Simulation summary

HSE06 hybrid DFT predicts that HfOSe in P2$_{1}$3 has a calculated smallest direct gap of 4.16 eV, a calculated SOC-corrected band gap of 3.19 eV and a calculated minimum direct band gap with spin-orbit coupling of 3.92 eV.
r2SCAN+rVV10 gives Rb$_{2}$CaPaS$_{4}$ in P2/m an average Bader charge of Rb of 0.80 e, an average Bader charge of Ca of 1.52 e, an average Bader charge of Pa of 2.24 e and an average Bader charge of S of -1.34 e.
r2SCAN+rVV10 gives BaMgSnS4 in Fdd2 an average volume per atom of 27.3 Å3/atom.
r2SCAN + SOC predicts that C$_{22}$H$_{16}$O$_{2}$ in Pc has a SOC-induced valence-band spin splitting of 0.00 meV and a conduction-band spin splitting Δ$_{c}$ of 0.00 meV.
r2SCAN meta-GGA gives LaCoSi$_{2}$ in Cmcm an average Bader charge of La of 1.48 e, an average Bader charge of Co of -0.67 e and an average Bader charge of Si of -0.41 e.
r2SCAN meta-GGA predicts that inverse spinel copper(II) gallate in Imma has a B$_{0}$ of 199 GPa.
r2SCAN+U predicts that AlCrW2O8 in P2/c has an E$_{f}$ of -2.42 eV/atom.
r2SCAN meta-GGA predicts that NaB$_{12}$CP in Ima2 has a conduction-band effective mass along c of 0.43 m₀, an electron m* (∥ b) of 0.45 m₀ and an electron effective mass along a of 0.63 m₀.
r2SCAN+rVV10 shifted to the HSE06 gap predicts that Rb5PtO2Se in P4/mmm has an ordinary refractive index at 589 nm of 1.86 and a RI at 589 nm (along c) of 2.00.
r2SCAN meta-GGA gives Ti$_{2}$Se$_{3}$ in P2$_{1}$/m an average volume per atom of 20.8 Å3/atom.
r2SCAN meta-GGA gives SrAg2ZnSn in Imm2 an absorption cross section per unit volume of a small sphere in water from 400 to 700 nm of 22 μm²/μm³ and an absorption cross section per unit volume of a small sphere in water from 700 to 1350 nm of 4.9 μm²/μm³.
r2SCAN+rVV10 gives RbTlCuCl$_{4}$ in P2$_{1}$/m a conduction-band density-of-states effective mass of 6.5 m₀, a N$_{C}$ (300 K) of 4.1e+20 cm⁻³, a separation between the lowest conduction band and the next one of the same spin of 0.01 eV, a hole mass of 2.8 m₀, a hole DOS mass m$_{dh}$ of 6.6 m₀ and a VB effective density of states at 300 K of 4.2e+20 cm⁻³.
r2SCAN meta-GGA gives K$_{3}$Tl$_{3}$ZnF$_{8}$ in R$\bar{3}$m a conduction-band density-of-states effective mass of 3.7 m₀, a N$_{C}$ (300 K) of 1.8e+20 cm⁻³, an energy of the next conduction band above the lowest one of 0.25 eV, a hole mass of 13 m₀, a hole DOS mass m$_{dh}$ of 11 m₀ and a VB effective density of states at 300 K of 8.9e+20 cm⁻³.
r2SCAN meta-GGA predicts that BaCu$_{3}$Zn$_{9}$ in C2/m has an energy width ΔE of the hyperbolic window of 0.00 eV and an average interband dielectric loss factor ε″ over the 800–2500 nm band of 57.
r2SCAN shifted to the HSE06 gap + SOC predicts that KRhTe2 in R-3m has a long-wavelength limit of the optical refractive index n$_{∞}$ of 3.55, an ε$_{inf}$ of 12.6, a real part of the complex refractive index at 589 nm of 3.99, a Δn (long-wavelength limit) of 0.848, a double refraction for 589 nm light of 1.472 and a direct absorption onset at α = 1 μm⁻¹ of 1.23 eV.
r2SCAN meta-GGA predicts that beryllium monoxide in P6$_{3}$/m has a number of electrons in occupied 2p states per O atom of 5.0 and an occupied O 2p band center relative to the valence band maximum of -2.30 eV.
r2SCAN meta-GGA predicts that SrCaGe in P$\bar{6}$2m has an average Bader charge of Sr of 1.29 e, an average Bader charge of Ca of 1.28 e and an average Bader charge of Ge of -2.57 e.
r2SCAN meta-GGA gives AgMg(SeO$_{3}$)$_{2}$ in C2/m a magnetic moment per atom of 0.00 Bohr magnetons per atom.
r2SCAN shifted to the HSE06 gap predicts that KZnAlF$_{6}$ in Pnma has a long-wavelength limit of the optical refractive index n$_{∞}$ of 1.41, an ε$_{inf}$ of 1.97, a real part of the complex refractive index at 589 nm of 1.41, a Δn (long-wavelength limit) of 0.002, a double refraction for 589 nm light of 0.002 and a V$_{d}$ of 120.
r2SCAN meta-GGA gives La$_{2}$Au$_{2}$Al in C2/m an elastic modulus c$_{46}$ of 8.5 GPa.
r2SCAN meta-GGA predicts that TaPt$_{3}$ in Pmmn has a wavelength at the reflectance minimum of 630 nm and a reflectivity at the dip wavelength of 51 %.
r2SCAN meta-GGA gives YGa$_{3}$Si in C2/m a shear elastic modulus of 38.7 GPa, an E of 98.3 GPa, a lateral contraction ratio ν of 0.27, a mass per unit volume of 5.58 g/cm^3, a bulk modulus B of 69.9 GPa and an elastic anisotropy index Aᵁ of 0.70.
r2SCAN meta-GGA predicts that Ta$_{5}$NbW$_{6}$ in Immm has an average Bader volume of Ta of 14.7 Å³, an average Bader volume of Nb of 14.1 Å³ and an average Bader volume of W of 18.9 Å³.
r2SCAN meta-GGA gives ScRh$_{6}$Al$_{5}$ in Cmmm (remark: metallic, and in good metals electrons carry most of the heat) a ratio of bulk modulus to shear modulus of 1.95, a compressional wave velocity of 6.50 km s⁻¹, a transverse sound velocity of 3.58 km s⁻¹, a v$_{m}$ of 3.99 km s⁻¹, a Θ$_{D}$ of 497 K and a minimum lattice thermal conductivity κ$_{min}$ of 1.3 W m⁻¹ K⁻¹.
r2SCAN+rVV10 gives C$_{14}$H$_{13}$AgF$_{6}$N$_{5}$P in P$\bar{1}$ an E$_{f}$ of -0.48 eV/atom.
r2SCAN+U predicts that Zn2NiWO6 in P21/c has a slope of E$_{g}$ versus pressure of -10.6 meV/GPa, a calculated change in band gap per unit volumetric strain of 1.90 eV, a calculated logarithmic volume derivative of the minimum direct bandgap of 0.94 eV, a d(log moment)/d(log volume) of 0.04 and a bulk modulus B of 180 GPa.
r2SCAN meta-GGA predicts that Pd8Al2S in C2/m has an interband part of Im ε(ω) at a photon energy of 0.5 eV of 66, an interband part of Im ε(ω) at a photon energy of 0.75 eV of 41, an interband part of Im ε(ω) at a photon energy of 1 eV of 30, an interband part of Im ε(ω) at a photon energy of 1.25 eV of 25, an interband part of Im ε(ω) at a photon energy of 1.5 eV of 22 and an interband part of Im ε(ω) at a photon energy of 2 eV of 19.
r2SCAN meta-GGA predicts that Ca$_{2}$ScInO$_{5}$ in Cmc2$_{1}$ has an E_above_hull of 105 meV/atom, a cohesive energy per atom of 5.68 eV/atom and a mass per unit volume of 4.38 g/cm^3.
r2SCAN meta-GGA predicts that CaScSe2 in P4/nmm has a calculated band gap of 0.00 eV.
r2SCAN meta-GGA predicts that P2Te3O11 in P21/c has a ratio of bulk modulus to shear modulus of 1.39, a compressional wave velocity of 4.00 km s⁻¹, a transverse sound velocity of 2.42 km s⁻¹, a v$_{m}$ of 2.68 km s⁻¹, a Θ$_{D}$ of 330 K and a minimum lattice thermal conductivity κ$_{min}$ of 0.84 W m⁻¹ K⁻¹.
r2SCAN meta-GGA predicts that MnPt$_{6}$Cu in Fm$\bar{3}$m has a 3d-projected local density of states at the Fermi level per eV per manganese atom of 0.28, a 5d-projected local density of states at the Fermi level per eV per platinum atom of 0.85 and a 3d-projected local density of states at the Fermi level per eV per copper atom of 0.30.
HSE06 hybrid DFT gives Fr2MnPo2 in Ibam a calculated smallest direct gap of 2.17 eV and a calculated SOC-corrected band gap of 1.53 eV.